r²SCAN ΔSCF on r²SCAN+rVV10 geometries predicts that a surface Hf atom (bonded to 6 O, and to N of the adsorbate; 0.9 Å below the adsorbate-free surface's top heavy atom) beside the adsorbed product of the step O-H* + Ta(NtBu)(NEt2)3 → O-Ta(NtBu)(NEt2)2* + HNEt2 on monoclinic HfO₂(001) hydroxylated to 7.6 bridged OH groups/nm² (adsorbate coverage of 0.95 per nm²) (remark: its lab check passed, but had no case like this; the product may have lower forms; less sure for a transition metal in a compound) has a ΔBE(Hf 4f7/2) vs. the substrate peak of -0.07 eV, an initial-state contribution to the Hf 4f7/2 core-level shift relative to the substrate peak of -0.06 eV and a relaxation contribution to the Hf 4f7/2 chemical shift with respect to the substrate peak of -0.01 eV.